LaAu4As (No. 216) / r²SCAN / Vzz at the Au nucleus -26.1 ×10²¹ V/m² / EFG asymmetry (Au) 0.00 / Au quadrupolar coupling constant CQ (absolute value) 345 MHz / Au NQR frequency ν_NQR (highest line) 173 MHz
ScFeP (No. 62) / r²SCAN with spin–orbit coupling / Sc orbital moment for magnetization along the b axis -0.013 μ_B / Fe orbital moment for magnetization along the b axis 0.057 μ_B / orbital contribution to the Sc magnetic moment with spins oriented along the a axis -0.013 μ_B / orbital contribution to the Fe magnetic moment with spins oriented along the a axis 0.059 μ_B
In2Ti2O7 (No. 12), vacant titanium site / r²SCAN with HSE06 band edges (remark: further charges may be stable) / number of unpaired electrons in the +4 charge state 2
TiVF6 (R-3) / r²SCAN+U shifted to the HSE06 gap / ideal PCE at 0.5 μm absorber thickness (direct transitions only) 22.0 %
LaTaO4 (I41/a), electrons / HSE06 with spin–orbit coupling / S at carrier concentration 1e+18 cm⁻³ and T = 300 K -728 μV/K / S at carrier concentration 1e+19 cm⁻³ and T = 300 K -529 μV/K / S at carrier concentration 1e+20 cm⁻³ and T = 300 K -331 μV/K / S at carrier concentration 1e+21 cm⁻³ and T = 300 K -138 μV/K
GaAl2N3 (No. 8), aluminum self-interstitial / HSE06 (remark: further charges may be stable) / (+3/+1) level relative to the valence band maximum 2.70 eV / (+3/+1) level's depth below the conduction band minimum 1.98 eV
IrPdGa2 (No. 123) / r²SCAN / Vzz at the Ir nucleus 11.2 ×10²¹ V/m² / EFG asymmetry (Ir) 0.00 / Ir quadrupolar coupling constant CQ (absolute value) 222 MHz / Ir NQR frequency ν_NQR (highest line) 111 MHz
KBiHg2F8 (No. 47) / r²SCAN / EFG asymmetry (Bi) 0.33